Calculations on the reaction Ru(cymene)(chd)* → Ru(cyclo[CH2CHCHCHCHCH])(cymene)* + H* on Ru(10-15) precovered with 5.9 NH per nm² (1.69 nm² cell, chd: 1,3-cyclohexadiene, cymene: p-cymene) with harmonic transition-state theory on rev-vdW-DF2 (remark: this method missed its lab check on clean surfaces' barriers; the layer rearranges into a higher form than its reference, and a lower one may exist; the search may have missed a lower arrangement of the layer; may be too fast, as any rise to the separated fragments isn't counted) yield a log10 of the reaction probability per collision from the gas (300 °C, if the layer doesn't block it) of 0.0. Calculations on MoOCl$_{4}$(ads) → MoCl$_{4}$(ads) + O(ads) on Mo(321) at an Al precoverage of 5.4 nm⁻² (1.11 nm² cell) with harmonic transition-state theory on rev-vdW-DF2 (remark: this method missed its lab check on clean surfaces' barriers; may be too fast, as any rise to the separated fragments isn't counted) yield a log10 of the reaction probability per collision from the gas (300 °C) of 0.0.